r2SCAN meta-GGA run on LiLaTiO4 (P4/nmm) finished: me* in the ab plane = 0.62 m₀
r2SCAN meta-GGA run on CrRuTa6 (I4/mmm, tetragonal) (remark: metallic, and in good metals electrons carry most of the heat) finished: B/G = 2.50, vl = 4.73 km s⁻¹, transverse wave speed cT = 2.42 km s⁻¹, vm = 2.71 km s⁻¹, Debye temperature θD = 316 K, minimum lattice thermal conductivity κ_min = 0.82 W/(m·K)
r²SCAN+rVV10 run on Br6CeCuRb (P-1, triclinic) finished: band center ε_3d − EF of occupied Cu states = -2.26 eV, bromine 4p occupation number per atom = 5.4, band center ε_4p − EF of occupied Br states = -2.64 eV
r²SCAN+rVV10 run on CrS4Se2W2 (R3m, rhombohedral) finished: linear pressure coefficient of Eg = -32.5 meV/GPa, calculated dE_g/d ln V = 1.21 eV, calculated volume deformation potential of the minimum direct band gap = -0.73 eV, fractional change in magnetic moment per fractional change in volume = 0.64, hydrostatic bulk modulus = 37.3 GPa